First-principles data

MgCd2Zn4O7 (magnesium cadmium zinc oxide) (Cm), neutral Cd-site vacancy (site 2 of 2), calculated in a cell of 42 atoms by DD-r2SCANH -> calculated largest energy gap near the Fermi level 2.367 eV, calculated energy gap between occupied and unoccupied states 0.000 eV, total spin magnetic moment of the cell 2 Bohr magnetons, maximum site-projected spin moment 0.134 Bohr magnetons
Ir-Co-Al compound IrCo5Al6 (C2/m), Cu-on-Co substitution (site 1 of 3), on 1 of 15 sublattice sites by vdW-DF2 -> electronic density of states near the Fermi level (within about 0.4 eV) 0.482 states/eV per atom
Rb2CuAuIBr5 (Fmm2) by PET-OMat-S (machine-learned potential) (remark: doubtful: the cell and its end members may not have kept one structure) -> ΔE_mix vs. I4/mmm Rb2CuAuI6 and I4/mmm Rb2CuAuBr6 -2.498 meV per atom
MgCu2Zn4 (I4/mmm), neutral Cu vacancy, 28-atom cell, from the pure elements by PBEsol -> E_form 1.15 eV